At the r2SCAN on r2SCAN+rVV10 geometries level, a C atom (in C8H8O2Ru; bonded to 2 H and 2 C; one of 2 alike) of reacted tricarbonyl(1,3-cyclohexadiene)ruthenium (split into C8H8O2Ru (on W) and CO (on W)) on uncovered (110) face of tungsten (adsorbed at a surface density of 0.88 × 10¹⁴ per cm²) (remark: other products may be lower) shows a Bader charge of C (ground state) of 0.03 e and a range of the initial-state C 1s shifts over the like atoms (highest less lowest) of 0.16 eV.
At the HSE06 level, a titanium-site vacancy (VTi) in rutile TiO2 [P42/mnm, No. 136] (charge 0, spin 1, about C1 symmetry, nucleus: Ti with 6 O at 1.80 to 2.06 Å, 4.04 Å from the atom with the most spin) (remark: the state is in doubt) shows an isotropic ⁴⁷Ti hyperfine coupling a of -0.34 MHz, an axial ⁴⁷Ti hyperfine coupling b (A∥ = a + 2b) of -0.10 MHz and a net spin on the atom (in its Voronoi cell) of 0.000 electrons.
At the r2SCAN-D4/SMD//B3LYP-D4 level, the aqueous cleavage of the Si-O bond of SiF3-OB(OH)3⁻ (a cluster model of borosilicate glass) by acid hydrolysis with H3O⁺ (explicit solvation by 3 further H2O, 1 mol dm⁻³ etchant, by an associative mechanism) (remark: this method missed its lab check; the change with temperature is unreliable) shows a log10 of the Eyring rate per bond in s⁻¹ (80 °C, 1 mol/L of etchant) of 9.3 and a log10 of the Eyring rate per bond in s⁻¹ (160 °C, 1 mol/L of etchant) of 8.1.
At the BEEF-vdW on rescaled rev-vdW-DF2 geometries level, I substituting for one Rh atom in the first layer of the Rh(110) surface (I moves off-site on relaxation) (remark: the same calculation in rev-vdW-DF2 missed its lab check on pure metals; metastable, as the impurity lies lower away from the site) shows a substitution energy (I taken from gaseous HI minus ½ H2, Rh returned to solid Rh) of -1.44 eV and a segregation energy (from the like site 5.2 Å deep, negative if this site is favored) of -3.64 eV.